Calculated properties

Q: What does B3LYP-D4/C-PCM give for the aqueous cleavage of the Si-O bond of Si(OSi(OH)3)(OH)2-OSi(OH)3 (a cluster model of SiO2) by water (helped by H3PO4) (1 M etchant, 3 more waters treated explicitly, associative channel) (remark: this method missed its lab check)?
A: The increase in Gibbs energy at 25 °C across the pair of points setting the barrier in ωB97M-V is 60.3 kJ/mol.

Q: What does B3LYP-D4/C-PCM give for the aqueous cleavage of the Si-Si bond of Si(OH)2-Si on an edge of a ten-atom cage cut from silicon and capped with H, as on a (100) face (a cluster model of silicon) by F⁻ with NH4⁺ (3 further explicit waters, etchant at 1 mol/L, its parts already together, associative path) (remark: this method missed its lab check)?
A: The increase in Gibbs energy at 25 °C across the pair of points setting the barrier in ωB97M-V is 53.5 kJ/mol.

Task: estimate the B3LYP-D4/C-PCM result for the aqueous cleavage of the Si-C bond of SiF3-C≡CH (a cluster model of a low-k film, as made or after a plasma) by OH⁻ (3 further explicit waters, etchant at 1 mol/L, associative path) (remark: this method missed its lab check).
Answer: increase in Gibbs energy at 25 °C across the pair of points setting the barrier in ωB97M-V 104.4 kJ/mol

Q: What does B3LYP-D4/C-PCM give for F⁻-induced Zr–N scission under aqueous conditions in the Zr(OH)₃-NH₂ cluster model of an oxidized zirconium nitride surface (with 3 extra explicit water molecules and 1 M etchant, route where the new group first attaches to the metal) (remark: this method missed its lab check; the metal has fewer neighbors than in many solids, so may react far more easily than its film; the metal may hold too few waters; ωB97M-V's barriers on metals are below measured ones)?
A: The increase in Gibbs energy at 25 °C across the pair of points setting the barrier in ωB97M-V is 43.2 kJ/mol.